First-principles data

With PET-MAD-S 1.6 (machine-learned potential), we obtain for AgSeF<sub>5</sub> (space group Cc) (remark: doubtful: it relaxed to a cell whose proportions differ from the given one's by over 8%) a Voigt–Reuss–Hill shear modulus of 8.71 GPa, a VRH Young's modulus of 23.46 GPa and a Poisson's ratio (Hill) of 0.346. Calculations on tetragonal Y2RuF2 (space group I4/mmm) with r2SCAN (remark: doubtful: it includes the strain energy of another functional's geometry) yield a formation enthalpy of -2.51 eV/atom. With HISS, we obtain for the (11-20) surface plane of HfV<sub>3</sub>In<sub>2</sub>C<sub>2</sub> (space group P3m1) (7.6 Å thick film) an electron work function of 3.44 eV. With r2SCAN, we obtain for the (110) surface plane of ScHfRuCo (space group F-43m) (8.9 Å thick film) an average nearest-neighbour interatomic distance of 2.635 Å, a film thickness (nucleus to nucleus) of 6.968 Å and a shortest nearest-neighbor distance of 2.561 Å.